Computed values

Formula  Space group  Case  Theory  Remark  Result
aluminium (Al)  Fm-3m  decohesion at a (111) layer of lead atoms substituting for aluminum, Pb areal density 3.63 nm⁻², i.e. 1 per 4 in-plane primitive cells, uncharged cell, interlayer spacing 2.30 Å at the cut  DFT-r2SCAN  not checked against measurements  change in unrelaxed cleavage energy per Pb atom with respect to the pristine crystal -1.05 eV; critical cleavage stress σ_c for rigid separation 8.31 GPa; relative change in peak traction with respect to the pure crystal -39.0 %
aqueous cleavage of the Si-O bond of Si(CH2SiH3)(OH)2-OSiH3 (a cluster model of a low-k film or a silane's monolayer) by OH⁻  -  3 additional explicit water molecules, 1 M etchant, associative mechanism  PBE0-D3(BJ)/SMD//B3LYP-D4  this method missed its lab check  overall free-energy barrier ΔG‡ (25 °C, largest climb from the reactants or any earlier minimum) 70.2 kJ mol⁻¹; log10 of the Eyring rate constant per bond (s⁻¹) at 25 °C and 1 M etchant 0.5
the gas-phase reaction Si(CH3)3(OC(CH3)(CHC(CH3)(O))) → Si(CH3)3(OC(CH3)(CHCO)) + CH3  -  -  PBE0-D3(BJ)  -  reaction enthalpy at 298 K 345.3 kJ mol⁻¹; ΔS at 298 K and 1 bar 170 J/(mol K)
the reaction Al(CH3)2F* → Al(CH3)2* + F* on Mo(110)  -  -  rev-vdW-DF2  this method missed its lab check; a pose with a barely broken bond is lower  activation energy from the adsorbed reactant 0.54 eV
the reaction Al(CH3CH(CH2)CH3)(Me-amd)* → Al(CH3CH(CH2)CH3)* + Me-amd* on Al/Ni-terminated NiAl(110)  -  Me-amd: N,N'-dimethylacetamidinate  RPBE//rev-vdW-DF2  this method puts whole depositions too far uphill  reaction energy E_rxn, non-interacting separate adsorbates 0.34 eV
amorphous SiO2 with 4.1 OH per nm²  -  reaction [C6H14Si]H* + RuO4 → [C6H14Si]ORuO2(OH)* at a full inhibitor layer of butyl(dimethylamino)dimethylsilane (bound by SiMe2(nBu)(NMe2) + H* → SiC6H15* + C2H7N; 2.1 per nm²), less one molecule per cell,, 1.45 nm² cell, gas at 10 Pa  transition-state theory on rev-vdW-DF2//r2SCAN+rVV10  not checked against measurements; one patch of a glass that a learned potential made; the slab has a lower form; with estimated vibrations  log10 of the net turnover frequency in s⁻¹ at 150 °C, neglecting competing reactions -6.6; log10 of the net turnover frequency in s⁻¹ at 250 °C, neglecting competing reactions -5.5; log10 of the net turnover frequency in s⁻¹ at 350 °C, neglecting competing reactions -6.2
CH3C(O)CHC(CH2)O + O → CH2C(O)CHC(CH2)O + OH reaction with all species adsorbed on Ni(111)  -  -  r2SCAN+rVV10//rev-vdW-DF2  not checked against measurements  reaction energy E_rxn, non-interacting separate adsorbates 0.02 eV
the reaction SiFI* → SiF* + I* on Si-terminated C54-TiSi2(111)  -  -  rev-vdW-DF2  the saddle has no imaginary mode on a rigid slab  transition-state Si–I bond length for the bond being broken 2.82 Å; q_Bader(ads) at the TS -0.45 e; ZPE correction to the forward barrier -0.01 eV
Al,Si-codoped t-ZrO2 (P42/nmc) with 12.5% Al and 6.25% Si on the cation sublattice and 3.12% of O sites vacant for charge compensation  -  zero pressure, one Zr26Al4Si2O62 SQS  DFT-HSE06  not checked against measurements  smallest pseudocubic lattice constant 5.004 Å; intermediate pseudocubic lattice parameter 5.019 Å; longest cell edge in the pseudocubic setting 5.182 Å
bare monoclinic WO3(001) substrate  -  ordered monolayer of the thiol C12H10S (R-SH → RS* + H*, R = biphenyl-4-yl, H* on a surface anion), 1.84 molecules per square nanometre, with 1 in the computational cell  rev-vdW-DF2  this kind of calculation missed its lab check; protons moved, so the layer isn't quite the equation's product  monolayer thickness (top atom of the uncoated surface to top atom of the molecules, excluding H) 4.8 Å
amorphous Ga2O3 (a-Ga2O3)  -  O atom (bonded to 4 Ga at 1.94 to 2.13 Å), non-defective cell, melt-quench realization 4  DFT-r2SCAN  such values missed their lab check; a learned potential made the glass  nuclear quadrupole coupling constant C_Q of ¹⁷O -3.07 MHz; EFG asymmetry parameter η 0.27
bare W(110)  -  ordered monolayer of the phosphonic acid C4H11O3P (R-PO(OH)2 → RPO3* + H2, R = butyl), 4.04 molecules per nm², 2 per cell  r2SCAN+rVV10 on rev-vdW-DF2 geometries  not checked against measurements  energy change per molecule on reaction of the gas with the uncoated surface (negative if energy is released) -3.82 eV; Φ_bare 5.02 eV
amorphous Al2O3 surface at a coverage of 7.2 OH per nm²  -  O atom (bonded to C, and to Al of the surface) of intact adsorbed MeCHO, θ = 0.90 nm⁻²  HSE06 ΔSCF on r2SCAN+rVV10 geometries  one small patch, and a learned potential made the glass; the surface is metastable, as it has a lower form; at best metastable, as a reacted form is lower; less sure, as electrons probably drifted into a level that the hole pulls down  O 1s core-electron binding energy (CEBE) from the adsorbate-free substrate's vacuum level on a scale anchored to one measured line 538.95 eV; O 1s BE shift from the substrate signal 2.96 eV
zinc-blende GaSb  F-43m  Sn on Ga's site, charge +1, no free-carrier scattering  r2SCAN + T-matrix and Boltzmann transport  this method missed its lab check on dopants that give free carriers; the defect's scattering is probably a little low  defect concentration for a 10% reduction in lattice thermal conductivity at 300 K 3.9e+19 per cm³; defect concentration for a 50% reduction in lattice thermal conductivity at 300 K 6.2e+20 per cm³
amorphous In-Ga-Zn oxide (In:Ga:Zn = 1:3:6)  -  Zn atom (bonded to 3 O; to 4 O without the defect; 2.29 Å from the defect) at an O vacancy holding one H (charge +1; as H on metal; the missing O was bonded to 1 In, 1 Ga and 1 Zn; nearest metals Ga at 2.0 Å, Zn at 2.3 Å, In at 2.7 Å, Zn at 3.3 Å and Zn at 3.5 Å)  LAK on r2SCAN geometries  such values missed their lab check; a learned potential made the glass; includes a lasting rearrangement of the glass  electric quadrupole interaction constant C_Q(⁶⁷Zn) 46.5 MHz
amorphous Ta2O5 with 4.7 OH per nm², carrying the product of Mo(CO)6 → Mo(CO)5* + CO  -  reaction Mo(CO)5* + H2 → Mo(CO)5(H2) (which leaves the surface), 1.27 nm² cell, gas at 10 Pa  transition-state theory on rev-vdW-DF2//r2SCAN+rVV10  not checked against measurements; one patch of a glass that a learned potential made; the slab has a lower form  log10 of the net turnover frequency in s⁻¹ at 150 °C, neglecting competing reactions -3.0; log10 of the net turnover frequency in s⁻¹ at 250 °C, neglecting competing reactions -1.4; log10 of the net turnover frequency in s⁻¹ at 350 °C, neglecting competing reactions -0.4; log10 of the net turnover frequency in s⁻¹ at 450 °C, neglecting competing reactions 0.4
Ga-doped antipolar orthorhombic Pbca Hf0.5Zr0.5O2 with 6.25% Ga on the cation sites and 1.56% charge-compensating O vacancies on the O sites  -  lattice-matched to the polar phase's (111) plane under -2% biaxial strain, own minimum-energy orientation, cation disorder from a single Hf15Zr15Ga2O63 SQS  r2SCAN+rVV10  -  Q_Bader(Ga), mean 2.01 e; Q_Bader(Hf), mean 2.72 e; Q_Bader(Zr), mean 2.68 e; Q_Bader(O), mean -1.35 e
an isolated pair of neutral Cs atoms  -  lowest electronic state found, head-on collision, by centre-of-mass energy  scalar-relativistic CCSD(T)  not checked against measurements  apsis of the collision at 1 eV 2.965 Å; apsis of the collision at 3 eV 2.597 Å; apsis of the collision at 10 eV 2.184 Å; apsis of the collision at 30 eV 1.809 Å; apsis of the collision at 100 eV 1.404 Å; apsis of the collision at 300 eV 1.058 Å
intermetallic BaAu2In2  Pnma  r2SCAN-relaxed structure, b < a < c  PBEsol + Boltzmann transport with a constant mean free path  not checked against measurements  relative resistivity change in a transverse magnetic field (orbital effect, averaged over three axes, B times mean free path of 100 T nm) 5.3 %; relative resistivity change in a transverse magnetic field (orbital effect, averaged over three axes, B times mean free path of 1000 T nm) 100 %; longitudinal orbital magnetoresistance Δρ/ρ at Bℓ = 100 T nm, averaged over three axes 2.6 %; longitudinal orbital magnetoresistance Δρ/ρ at Bℓ = 1000 T nm, averaged over three axes 36 %
Ir  Fm-3m  H trapped at a vacancy, H next to 3 Ir, including the vacancy's formation, H taken from H2 gas  PBEsol on rescaled r2SCAN geometries  not checked against measurements  E_sol (no ZPE) 1.72 eV; E_sol incl. r2SCAN ZPE 1.77 eV
hydrogenated amorphous silicon carbon nitride (SiCN:H) with 39 at.% H (model composition Si36N22C28H54)  -  one N2 molecule  PBE0-D3(BJ) on r2SCAN+rVV10 geometries  not checked against measurements; the glass is a bond-switching model  E(host + gas) − E(host) − E(free gas) at the most stable site (median of 5 cells) -0.26 eV
OSiO(a) → SiO(a) + O(a) on the Si-terminated (10-12) face of TaSi2  -  -  RPBE//rev-vdW-DF2  not checked against measurements; the surface itself rearranges  reaction energy E_rxn, non-interacting separate adsorbates -0.27 eV
ruthenium monoaluminide (RuAl)  Pm-3m  Zn substituting for Al (Zn_Al), chemical-potential range limited by precipitation of the pure elements or by vacancies forming spontaneously, without other compounds as competing phases  RPBE on r2SCAN geometries  not checked against measurements  solution energy of Zn under Ru-rich conditions, relative to bulk Zn 0.39 eV; solution energy of Zn under Al-rich conditions, relative to bulk Zn 1.66 eV
reactant complex of the gas-phase reaction Hf(CH3)2Cp2 + Si(OH)(OSiH3)3 → Hf(OSi(OSiH3)3)(CH3)Cp2 + CH4  -  singlet; second reactant: a molecular model of a lone silanol; surface modeled: silica  ωB97X-D3(BJ)  -  Hf–C distance (bond broken in the reaction) 2.28 Å; Mayer bond order for the hafnium–carbon bond that undergoes cleavage in the reaction 0.99; H–O distance (bond broken in the reaction) 0.97 Å; Mayer bond order for the hydrogen–oxygen bond that undergoes cleavage in the reaction 0.86; separation of the hafnium and oxygen atoms between which the reaction forms a bond 4.02 Å; Hf-O MBO (bond formed on reaction) 0.02